Crystal, Case, Functional, Result
gaseous C2Cl4, name: tetrachloroethylene, ωB97M-V//ωB97X-D3(BJ), Cl 3p share of the orbital emptied by vertical ionization 56 %; C 2p share of the orbital emptied by vertical ionization 40 %; share of the orbital emptied by vertical ionization that lies outside the free atoms' occupied shells 5 %; root-mean-square radius of the orbital emptied by vertical ionization 2.0 Å
gaseous TaCl4(dmae), name: tetrachloro(2-dimethylaminoethoxo)tantalum, ωB97M-V//ωB97X-D3(BJ), Cl 3p share of the orbital emptied by vertical ionization 98 %; root-mean-square radius of the orbital emptied by vertical ionization 2.3 Å
gaseous GaMe2(SiCl3), name: dimethyl(trichlorosilyl)gallium, ωB97M-V//ωB97X-D3(BJ), Cl 3p share of the orbital emptied by vertical ionization 32 %; C 2p share of the orbital emptied by vertical ionization 17 %; Ga 4p share of the orbital emptied by vertical ionization 16 %; Si 3p share of the orbital emptied by vertical ionization 16 %; Si 3s share of the orbital emptied by vertical ionization 8 %; share of the orbital emptied by vertical ionization that lies outside the free atoms' occupied shells 6 %
gaseous AlFCl2, name: dichlorofluoroaluminium, ωB97M-V//ωB97X-D3(BJ), Cl 3p share of the orbital emptied by vertical ionization 97 %; root-mean-square radius of the orbital emptied by vertical ionization 2.1 Å